Computed values

[r2SCAN ΔSCF on r2SCAN+rVV10 geometries] silylated SiO2 (α-cristobalite, (101) face) with 2.4 –OSi(CH₃)₃ and 2.4 residual OH per nm², N atom (in a molecule with no bond to the surface; bonded to 2 C and W; one of 2 alike) of intact adsorbed W(NtBu)2(NMe2)2, coverage 0.61 per nm² (remark: not checked against measurements; one of several forms of this termination): core-level N 1s binding-energy shift (relative to N bonded to 2 C and W in gaseous W(NtBu)2(NMe2)2) = -0.85 eV, initial-state part of the N 1s shift (relative to N bonded to 2 C and W in gaseous W(NtBu)2(NMe2)2) = -0.13 eV, final-state (screening) part of the N 1s shift (relative to N bonded to 2 C and W in gaseous W(NtBu)2(NMe2)2) = -0.72 eV
[DD-r2SCAN] diamond cubic Si, pair made of substitutional Zn and substitutional In, net spin 1 μB at charge 0 and 0 μB at charge -1 (remark: depends on the cell's size; such values missed their lab check): vertical emission energy if radiative (electron capture at charge 0) = 0.86 eV, vertical photoionization energy (electron release from charge -1) = 0.92 eV, vertical emission energy if radiative (hole capture at charge -1) = 0.23 eV, vertical photoionization energy (hole release from charge 0) = 0.29 eV